Hf₂WTiO₈ (space group Cmm2), -3.6% uniaxial strain along [001]
functional: PBEsol
calculated band gap: 0.0 eV

Sr₂NbRuO₆ (space group I4/m)
functional: LDA
max. atomic spin moment m_s: 0.001 μB

WSiC₂ (space group P3m1), +1% uniaxial strain along [11-20], other dimensions held
functional: PBEsol
nearest-neighbor distance averaged over all atoms: 1.938 Å
minimum distance from C to its nearest neighbors: 1.889 Å
maximum first-shell bond length around carbon: 2.099 Å

Sr2RuSnO6 (space group I4/m)
functional: LDA
magnetic moment per atom: 0.2 μB per atom